Simulation summary

SrZnPd4 (space group Cmmm) / DFT-PBEsol / shear sound speed (polycrystalline) 2.310 km s⁻¹ / ΘD (elastic) 295.1 K
SnCu4SiS6 (space group Cm) / PET-OMat-S (machine-learned potential) / frequency of the lowest Γ-point optical mode (negative values denote imaginary frequencies) 56.29 cm-1
NbV (space group Cmmm), fixed TaNb cell / DFT-PBEsol / calculated band-gap energy 0.00 eV
Cu3In2KP2 (space group R-3m), fixed KNa2Cu3P2 cell / DFT (r2SCAN) / near-Fermi-level density of states (DOS, window half-width ≈ 0.2 eV) 0.391 states/eV per atom
IrNbP (space group P-62m) / vdW-DF3-opt1 / formation enthalpy -0.77 eV/atom
RuBaAs (space group P4/nmm) / DFT (r2SCAN) / a-axis lattice constant 4.199 Å / length of lattice vector c 9.935 Å / density ρ 5.941 g cm⁻³ / ⟨dNN⟩ 2.748 Å / minimum first-shell distance around Ru 2.439 Å / longest Ru–neighbour distance in the first coordination sphere 2.439 Å
HfTi2ZrO8 (space group Cmmm) / DFT-PBEsol / volume 11.4 Å^3/atom
R-niobium(V) oxide (space group C2/m), +2% uniaxial strain parallel to [010] / G0W0+BSE / binding energy E_bind of the lowest momentum-direct exciton 1.063 eV / BSE refractive index at 589 nm 2.260 [observed: unstrained Nb2O5 (B, C2/c): refractive index 2.64 (at 632.8 nm)]
beta1-AlCu3, (111)-plane biaxial strain: -1% / hybrid DFT (HSE06) / calculated band-gap energy 0.00 eV
TiRhCoZn (space group F-43m), at 20 GPa / DFT (r2SCAN) / frequency of the lowest Γ-point optical mode (negative values denote imaginary frequencies) 257.9 cm-1
Ru3Nb2Ti (space group P4/mmm) / DFT (r2SCAN) / near-Fermi-level density of states (DOS, window half-width ≈ 0.2 eV) 0.948 states/eV per atom
Li2KRbSe2 (space group P4mm), under biaxial strain of +3% in the (110) plane, other dimensions fixed / DFT (LDA) / static dielectric constant κ 9.1
Au4AgMg2 (space group I4/mmm) / hybrid DFT (HSE06) / frequency of the lowest Γ-point optical mode (negative values denote imaginary frequencies) 41.50 cm-1
Al6CuRu (space group Fm-3m) / DFT (r2SCAN) / K0 134 GPa
K2RbCsO4 (space group C2) / SCAN / volume 21.5 Å^3/atom
ZnCu3W2 (space group P4/mmm) / DFT-PBEsol / K0 203 GPa